Calculated properties

Compound	System	Theory	Remark	Result
OsO4 adsorbate on the (101) surface of α-cristobalite SiO2 with a single silanol coverage of 4.9 per nm²	undissociated, 0.61 molecules/nm²	r2SCAN+rVV10	-	surface deformation energy 0.08 eV; adsorbate strain energy (distortion/interaction analysis) 0.07 eV; interaction energy of the deformed adsorbate and surface -0.62 eV; dispersion component of the adsorption energy from the nonlocal correlation functional -0.18 eV; ΔZPVE upon adsorption 0.02 eV; highest harmonic ν̃ of the adsorbate 1022 cm^-1
2,2,6,6-tetramethyl-3,5-heptanedione (enol) adsorbed on TiN(111), with a full layer of O in the places of the next N, and H on one O in three	undissociated, 0.62 molecules/nm²	r2SCAN+rVV10	an idealized termination	surface deformation energy 0.07 eV; adsorbate strain energy (distortion/interaction analysis) 0.12 eV; interaction energy of the deformed adsorbate and surface -1.46 eV; dispersion component of the adsorption energy from the nonlocal correlation functional -0.73 eV